Simulation summary

PTeY in Pnma by r2SCAN => static permittivity 21.7
InSbSe3 in R3m by r2SCAN => static permittivity 66.3
HfO4Ti in Cmm2 by r2SCAN => static permittivity 34.0; vs experiment: HfO4Ti (phase not stated): static permittivity = 34.6 (ceramic, furnace-cooled (low) form)
alpha-O6P2Zn by r2SCAN => static permittivity 6.8
LiScSe2 in Fd-3m by r²SCAN+rVV10 => static permittivity 19.7
Ra2PdZrO6 in Fm-3m by r2SCAN => static permittivity 27.6
O6Rb2TiU in P4mm by r2SCAN => static permittivity 26.5
O2Se in Pmc21 by r2SCAN => static permittivity 7.5
KNaSe3 in Cmc21 by r²SCAN+rVV10 => static permittivity 11.8
CsLiO4W in Cc by r2SCAN => static permittivity 5.5
HfS2 in Pnma by r²SCAN+rVV10 => static permittivity 26.3; vs experiment: HfS2 (CdI2 type, P-3m1): static permittivity = 20.5 (in the basal plane, 298 K, infrared reflectance)
AgAuBr4 in I4/mcm by r²SCAN+rVV10 => static permittivity 12.4